optPBE-vdW gives Ni1 Sn3(0001) surface (space group P63/m, No. 176) (7.9 Å film) a workfunction of 4.22 eV.